* tetragonal LaAl2Sb in P4/mmm: DFT-PBEsol lowest optical phonon at the zone centre (negative if imaginary) 48.56 cm⁻¹
* hexagonal Hf4AsGeN2 in P-6m2: MACE-MPA-0 (machine-learned potential) lowest optical phonon at the zone centre (negative if imaginary) 54.31 cm⁻¹
* InGaBP3 in P63mc, -2% biaxial strain in the (0001) plane: DFT-PBEsol lowest optical phonon at the zone centre (negative if imaginary) 37.41 cm⁻¹
* tetragonal Au2NiGa in P4/mmm: hybrid DFT (HSE06) lowest optical phonon at the zone centre (negative if imaginary) 61.55 cm⁻¹
* orthorhombic Zr7Cr in Cmmm: SevenNet-0 (machine-learned potential) lowest optical phonon at the zone centre (negative if imaginary) 31.77 cm⁻¹
* trigonal Ru3AlNi2 in P3m1: DFT-PBEsol lowest optical phonon at the zone centre (negative if imaginary) 83.87 cm⁻¹
* orthorhombic Ba2Cu3O5 in Cmmm: DFT (r2SCAN) lowest optical phonon at the zone centre (negative if imaginary) 54.89 cm⁻¹
* HfZrNb2Ge2 in I4mm: PET-MAD-S 1.6 (machine-learned potential) lowest optical phonon at the zone centre (negative if imaginary) 94.89 cm⁻¹
* orthorhombic Cu2ZnSnS2Se2 in Fmm2: DFT (r2SCAN) lowest optical phonon at the zone centre (negative if imaginary) 63.53 cm⁻¹, mean lattice thermal conductivity at 300 K 7.431 W/(m K), mean lattice thermal conductivity at 300 K with a single isotope of each element 7.535 W/(m K)
* orthorhombic IrAl5 in Pmmm: PET-OMAD-S (machine-learned potential) lowest optical phonon at the zone centre (negative if imaginary) 109.3 cm⁻¹
* tetragonal AlPdAu6 in I4/mmm: PET-OMat-S (machine-learned potential) lowest optical phonon at the zone centre (negative if imaginary) 41.46 cm⁻¹
* orthorhombic Al5As3Sb2 in Imm2: PET-MAD-S 1.6 (machine-learned potential) lowest optical phonon at the zone centre (negative if imaginary) 59.52 cm⁻¹, mean lattice thermal conductivity at 300 K 30.93 W/(m K), mean lattice thermal conductivity at 300 K with a single isotope of each element 31.36 W/(m K)
* triclinic Hg2AsI2 in P-1, pressurized to 2 GPa: PET-MAD-S 1.6+D3(BJ) (machine-learned potential) lowest optical phonon at the zone centre (negative if imaginary) 29.38 cm⁻¹
* Cu3VO3Te in R3m: DFT (r2SCAN) lowest optical phonon at the zone centre (negative if imaginary) -79.81 cm⁻¹
* trigonal GeSb4STe6 in P-3m1: r2SCAN+rVV10 lowest optical phonon at the zone centre (negative if imaginary) 14.05 cm⁻¹
* monoclinic lead sulfide in P21/m, pressurized to 6 GPa: DFT (LDA) lowest optical phonon at the zone centre (negative if imaginary) 37.76 cm⁻¹